Ta3Nb3Pt2 (space group R32, #155), (10-10) surface, film 4.2 angstroms in thickness | DFT (PBEsol) | specific surface energy: 2.83 J/m²
Ca3YHf2As6 (space group C2/m), neutral Hf vacancy, 36-atom cell | r2SCAN meta-GGA | DOS within ~0.4 eV of E_F: 0.444 states/eV per atom
TiMoC (space group R3m, #160), substitutional B on the C site (site 2 of 2), on 1 of 8 sublattice sites | MS-PBEl (remark: doubtful: it includes the strain energy of another functional's geometry) | substitutional energy: 0.61 eV
Zr2TiRuN4 (space group P21/m, #11), (010) surface, film 6.4 angstroms in thickness | SevenNet-0 (machine-learned potential) | specific surface energy: 1.38 J/m²
Mo3Cr (space group P4/mmm, #123) | r2SCAN meta-GGA | E_f: 0.12 eV atom⁻¹
6H-ZnS (space group P63mc), Te substituting for Zn (site 2 of 3), 1 in 24 | HSE06 hybrid DFT (remark: doubtful: it includes the strain energy of another functional's geometry) | substitutional energy: 4.37 eV
BaCa2Br6 (space group P-31m, #162) | WC (remark: doubtful: it includes the strain energy of another functional's geometry) | E_f: -2.22 eV atom⁻¹
Ta2Ti6Si5Ge3 (space group Pm, #6), substitutional Nb on the Ta site (next to 3 Ge, 5 Si, 2 Ta and 2 Ti), on 1 of 4 sublattice sites | DFT (PBEsol) | DOS within ~0.4 eV of E_F: 0.613 states/eV per atom
CaCuBi (space group P63mc) | DFT (PBEsol) | DOS within ~0.2 eV of E_F: 0.073 states/eV per atom | G_VRH: 34.76 GPa | E_Hill: 85.89 GPa | elastic modulus C11: 114.3 GPa | elastic modulus C12: 45.05 GPa | elastic modulus C13: 33.80 GPa
Sr3CaF8 (space group I4/mmm), neutral F interstitial, 48-atom cell | DFT-LDA | net spin magnetisation per cell: 0.997 Bohr magnetons | largest single-site spin moment (m_max): 0.390 Bohr magnetons
TiCuAl6 (space group Cmmm, #65), neutral Cu-on-Ti antisite, 32-atom supercell | r2SCAN meta-GGA | DOS within ~0.4 eV of E_F: 0.367 states/eV per atom
TiVFeCo (space group F-43m), (110) surface, 6.1 Å film | DFT (PBEsol) | net spin moment: 0.04 μB/atom
LiMgH3 (space group R-3, #148), substitutional Zn on the Li site, on 1 of 8 sublattice sites | r2SCAN+rVV10 (remark: doubtful: the moment doesn't fit the electron count, so bands are partly filled on this k-mesh) | net spin magnetisation per cell: 0.852 Bohr magnetons | largest single-site spin moment (m_max): 0.226 Bohr magnetons
MgPd8 (space group I4/mmm), (100) surface, 8.2 Å film | EAM (force field) | specific surface energy: 1.74 J/m²
Ca5As4P4 (space group C2/m) | PET-OMAD-S (machine-learned potential) | E_f: -0.89 eV atom⁻¹
TiIrCoAl (space group F-43m, #216), substitutional Ni on the Ir site, on 1 of 8 sublattice sites | r2SCAN meta-GGA | lattice parameter along the a axis: 5.978 Å | mean dopant-site bond length (CN = 8): 2.559 Å | per-atom volume change ΔV/V_0: -0.698 %
MoCuAl2 (space group P4/mmm, #123) | PET-OMat-S (machine-learned potential) | elastic modulus C44: 101.7 GPa | Poisson's ratio (Voigt–Reuss–Hill average): 0.281
Hf2MoGa5 (space group I4/mmm, #139), neutral Ga vacancy (next to 6 Ga, 4 Hf and 2 Mo), pure-element reservoirs, 32-atom supercell | r2SCAN+SOC (remark: doubtful: it includes the strain energy of another functional's geometry) | formation energy E_f: 1.54 eV
V2MnCo9 (space group P4/mmm), neutral Co-on-Mn antisite, 48-atom cell, from the pure elements | r2SCAN meta-GGA (remark: doubtful) | formation energy E_f: -0.07 eV
SrCa2Au3 (space group P4/mmm, #123), (110) surface, film 7.7 angstroms in thickness | r2SCAN meta-GGA | specific surface energy: 0.67 J/m²
Nb2WVS8 (space group Pmm2, #25) | r2SCAN+D3(BJ)-ATM | theoretical VBM–CBM gap: 0.00 eV
SrCuO2 (space group Cmcm, #63), substitutional Cd on the Cu site, on 1 of 8 sublattice sites | r2SCAN meta-GGA | lattice parameter along the a axis: 3.566 Å | lattice constant b: 16.31 Å | c: 3.976 Å | mean dopant-site bond length (CN = 4): 2.182 Å | per-atom volume change ΔV/V_0: 1.312 %
Ir3PtCu4 (space group C2/m, #12), substitutional Au on the Cu site (next to 6 Cu and 6 Ir), on 1 of 16 sublattice sites | vdW-DF2 (remark: doubtful: it includes the strain energy of another functional's geometry) | substitutional energy: 0.39 eV
Cu6Al (space group R-3m, #166) | r2SCAN+D3(BJ)-ATM (remark: doubtful: it includes the strain energy of another functional's geometry) | E_f: -0.01 eV atom⁻¹